With r²SCAN molecular dynamics, we obtain for one impact of a neutral 25 eV He atom on clean W(100) surface (incident along the normal, on a line that passes 0.35 Å from W 1.5 Å below the top and 1.87 Å from W 3.1 Å below the top, slab at 0 K, depths below the host's highest atom, negative above it) (remark: one trajectory, not a mean) a projectile kinetic energy at 0.4 fs of 24.89 eV, a projectile kinetic energy at 2.3 fs of 24.63 eV, a projectile kinetic energy at 4.1 fs of 24.01 eV, a projectile kinetic energy at 6.1 fs of 22.77 eV, a projectile kinetic energy at 8.1 fs of 21.07 eV and a projectile kinetic energy at 10.2 fs of 9.83 eV.

With RPBE//rev-vdW-DF2, we obtain for the reaction of adsorbed RuF₅ with adsorbed AlH₂ to form adsorbed RuF₄ and AlH₂F on Ru(0001) (remark: this method puts whole depositions too far uphill) a ΔEr (each adsorbed species calculated separately) of -2.21 eV.

Calculations on perovskite-type SrTiO₃ in which hafnium replaces 3 of the titanium atoms in 8 formula units (one SQS realization, zero-stress geometry, s.g. P1) with HSE06 on r²SCAN+rVV10 geometries (remark: not checked against measurements) yield a calculated band-gap energy of 3.88 eV.

With RPBE-D3(0) on r²SCAN+rVV10 geometries, we obtain for one Ne atom on free-standing monolayer h-BN with a four-atom hole (one N and its three neighbours) whose 6 rim atoms each carry one H (remark: r2SCAN+rVV10 missed its lab check on the few such cases measured) a physical adsorption energy (negative = energetically favorable) of -0.046 eV.

Calculations on a free-standing (111) slab, 1.18 nm thick, of Al₃Sc (scandium trialuminide) [Pm3̄m, #221] (5 atomic layers thick, top surface covered by an ordered chlorine overlayer at 3.5 atoms nm⁻², T = 300 K, current ∥ [101̄]) with PBEsol on rescaled r²SCAN geometries (remark: not checked against measurements) yield a ballistic conductance per unit width for a Fermi level shift of -0.2 eV of 5.35 G₀/nm, a ballistic conductance per unit width for a Fermi level shift of -0.1 eV of 4.57 G₀/nm, a ballistic conductance per unit width for a Fermi level shift of +0.1 eV of 4.16 G₀/nm and a ballistic conductance per unit width for a Fermi level shift of +0.2 eV of 4.14 G₀/nm.

Calculations on the etch step *TiCl2 + *Cl → TiCl3(g) (the Ti is an adatom, and takes Cl from the terrace) on Ti(0001) with 0.8×10¹⁴ Cl/cm² on its terrace (A = 1.19 nm² per surface cell) with r²SCAN+rVV10 (remark: not checked against measurements; other bonds change too; r2SCAN+rVV10's magnetism here may be an artefact) yield a reaction energy with the adsorbed products as the final state of 0.11 eV.

With rev-vdW-DF2, we obtain for adsorbed SiH₃SiH₂ on Mo(110) with preadsorbed Br at 5.3 atoms/nm² (lateral cell area: 1.12 nm²) (remark: the layer rearranges into a higher form than its reference, and a lower one may exist; an adsorbed state may be short-lived) a net atoms-in-molecules (AIM) charge of the adsorbate of -0.42 e, a ΔΦ (after minus before adsorption) of -0.07 eV and an upper end of the adsorbate's harmonic vibrational spectrum of 2159 1/cm.

Calculations on the gas-phase ion-pair formation e⁻ + WCp(CO)2 → WCp(CO)⁻ + CO⁺ + e⁻ with r²SCAN-D4//ωB97X-D3(BJ) (remark: not checked against measurements; a ground state's spin is unsure) yield a minimum energy thermochemically required for the reaction at 0 K of 15.40 eV.

Calculations on a Cl atom (bonded to Si; one of 2 alike) of intact adsorbed SiH2Cl2 on 0.25 ML O(fcc)/Ir(111)-(2×2) (adsorbate coverage of 0.98 per nm²) with RPBE ΔSCF on r²SCAN+rVV10 geometries (remark: not checked against measurements; at best metastable, as a reacted form is lower) yield a Cl 2p3/2 binding energy plus the adsorbate-free surface's work function minus the 2p3/2 binding energy of Cl bonded to Si in gaseous SiH₂Cl₂ of -1.17 eV.

With PBEsol on r²SCAN+rVV10 geometries, we obtain for a polar o-phase (Pca21) Hf₀.₅Zr₀.₅O₂ (111) film with 5 layers of metal ions and vacuum on both sides (c as the polar axis, Hf layers alternating with Zr layers, 45 Å² surface cell with 1 H⁺ bound to the negative side and 1 NH₂⁻ to the positive side) (remark: not checked against measurements; sensitive to the arrangement of H) a vacuum level offset ΔE_vac (positive polar face minus negative polar face) of 0.17 eV.

With HSE06 on r²SCAN+rVV10 geometries, we obtain for the polar AbA BcB configuration of parallel bilayer MoSe₂ (under -2% biaxial strain, stacking listed bottom to top, anions in uppercase) (remark: not checked against measurements) a calculated band-gap energy of 1.83 eV.

With HSE06-D3(BJ)//r²SCAN+rVV10 with a ωB97M-V cluster correction, we obtain for the etch step (*GeH)(*Si)2SiH + HF(g) → (*Si)2SiHF + *GeH2 (HF breaking the Si-Ge dimer bond) on hydrogen-passivated Si₀.₅Ge₀.₅(100)-2×1 surface with a single H bonded to every dimer atom (Si site with initial bond lengths Si–H 1.49 Å, Si–Si 2.35 and 2.36 Å, Si–Ge 2.46 Å, cleavage of the 2.46 Å bond, 1.22 nm² surface cell) (remark: not checked against measurements; one random arrangement of the alloy) an initial-state adsorption energy Ead (negative for binding) of -0.14 eV and a product energy minus the sum of the isolated reactant energies of -1.20 eV.

Calculations on an O atom (bonded to 3 Zn at 1.87 to 1.93 Å) in amorphous indium gallium zinc oxide with an atomic ratio of In:Ga:Zn = 2:2:1 (undefected host, quenched structure no. 2) with r²SCAN (remark: such values missed their lab check; a learned potential made the glass) yield a C_Q(¹⁷O) of 4.75 MHz and an asymmetry parameter η of the electric field gradient tensor of 0.40.

With r²SCAN + a Boltzmann size-effect model, we obtain for B19 AuCd (single-crystalline, (011) top surface, I ∥ [100], specularity parameter p = 0 at all surfaces) (remark: not checked against measurements; its bulk resistivity comes from a calculation that missed its lab check) an electrical resistivity as a 5 nm thin film at 295 K of 15.2 μΩ-cm, an electrical resistivity as a 10 nm thin film at 295 K of 11.2 μΩ-cm and an electrical resistivity as a 20 nm thin film at 295 K of 8.97 μΩ-cm.

With r²SCAN+rVV10, we obtain for a suspended 6-cation-layer-thick TiO₂ membrane cut parallel to the (001) plane of anatase (I41/amd) (bare slab, in-plane cell relaxed, areas from the unrelaxed cell) (remark: not checked against measurements; the k-mesh can miss a band edge) an average ionization potential of the two surfaces of 7.61 eV, an electron affinity E_vac − EC (avg. of both sides) of 4.67 eV and a calculated band-gap energy (counting any surface states) of 2.95 eV.

With GGA-PBEsol, we obtain for migration of the Ag_Co–V_Co pair in fluorite-type cobalt disilicide (path: the lowest for long-range travel) (remark: not checked against measurements) a minimum eigenvalue of ΔPij = Pij(saddle) − ⟨Pij(ground state)⟩, averaged over orientations, P being the elastic dipole tensor (positive for expansion) of 2.3 eV, a ΔP2 (ΔP1 ≤ ΔP2 ≤ ΔP3), principal values of the saddle-point elastic dipole minus the orientation-averaged ground-state dipole, positive = expansive of 4.8 eV and a largest eigenvalue of ΔPij = Pij(saddle) − ⟨Pij(ground state)⟩ averaged over orientations (positive for lattice expansion) of 9.0 eV.

With r²SCAN, we obtain for an O atom (bonded to 4 In; to 3 In and 1 Ga without the defect; 3.38 Å from the defect) at interstitial H (charge -1; as a hydroxyl; nearest metals Ga at 2.4 Å, In at 2.6 Å, In at 2.7 Å, Ga at 2.8 Å and Ga at 2.9 Å) in amorphous indium-gallium oxide (1:1 In:Ga) (remark: such values missed their lab check; a learned potential made the glass; the structure isn't a minimum in HSE06; metals trap two of the electrons, and in HSE06 such forms are almost never as stable as charge +1; includes a lasting rearrangement of the glass; the sign means little, as η is near 1) a C_Q(¹⁷O) of -2.75 MHz and an asymmetry parameter η of the electric field gradient tensor of 0.98.

Calculations on gaseous CH2(SiCl3)2 (name: bis(trichlorosilyl)methane) with ωB97X-D3(BJ) yield a zero point energy (ZPE) of 1.084 eV.

Calculations on Zn+Ta co-substituted AlN in the zinc blende structure (cation site fractions: Zn 25%, Ta 12.5%) (0 GPa, Al₃₀Zn₁₂Ta₆N₄₈ quasirandom supercell, single configuration) with r²SCAN+rVV10 yield an average volume per cation of 22.44 Å3.

Calculations on GaAs (F-43m) with Si on 1.56% of the Ga sites (3.4×10²⁰ cm⁻³) (periodic array of neutral dopants, at the undoped r2SCAN lattice, no spin-orbit coupling) with TASK on r²SCAN geometries (remark: the same calculation in HSE06 missed its lab check; the sampled k-points may miss some valleys) yield an increase in the absorption threshold energy on adding the same number of electrons to the undoped host in jellium of 0.584 eV, an optical effective mass of the undoped host with the same number of electrons added in a jellium background of 0.188 mₑ and an unscreened plasma frequency of the undoped host with the same number of electrons in a jellium background of 1.59 eV.

Calculations on substitutional Al on the Zr sublattice paired with a single Zr vacancy in Zr-Al compound ZrAl [Cmcm, #63] with r²SCAN (remark: this method missed its lab check on diffusion in compounds; its lowest form is Al vacancy plus 2 × Al on Zr's site; uses lower magnetic states in which it wasn't relaxed) yield a transition-state energy for migration along the c axis, referenced to the unreconstructed defect of 1.59 eV.

With binary-encounter-Bethe (BEB) theory on Hartree-Fock orbitals with an ωB97M-V threshold, we obtain for gaseous Se(vinyl) (name: vinylselenium) (remark: not checked against measurements) an electron-impact ionization rate constant (Maxwellian EEDF, Te = 2 eV) of 4.3e-16 m³/s, an electron-impact ionization rate constant (Maxwellian EEDF, Te = 3 eV) of 2.9e-15 m³/s, an electron-impact ionization rate constant (Maxwellian EEDF, Te = 5 eV) of 1.6e-14 m³/s and an electron-impact ionization rate constant (Maxwellian EEDF, Te = 10 eV) of 7.2e-14 m³/s.

Calculations on wurtzite AlN with substitutional Mg on 12.5% of cations, charge-compensated by N vacancies on 4.17% of the N sublattice (zero stress, single Al₄₂Mg₆N₄₆ SQS, monodomain state) with HSE (remark: not checked against measurements) yield an e33 piezoelectric coefficient of 1.68 C/m², an e31 piezoelectric coefficient of -0.59 C/m², an e15 piezoelectric coefficient of -0.35 C/m² and an effective piezoelectric stress coefficient e31,f of a clamped film of -1.18 C/m².

Calculations on polar orthorhombic (Pca21) ZrO2 with Al on 6.25% of the cation sites and F on 3.12% of the anion sites (stress-free, one quasi-random Zr30Al2O62F2 cell, single domain, axis 1 the long one and 3 along the polarization as counted from fluorite) with r²SCAN (remark: not checked against measurements) yield a piezoelectric charge constant d33 of -1.9 pm/V, a piezoelectric charge constant d31 of -6.4 pm/V, a piezoelectric charge constant d32 of -2.5 pm/V, a piezoelectric charge constant d15 of -9.0 pm/V, a piezoelectric charge constant d24 of 10.4 pm/V and a film piezoelectric modulus d33,f under substrate clamping, along c of -4.16 pm/V.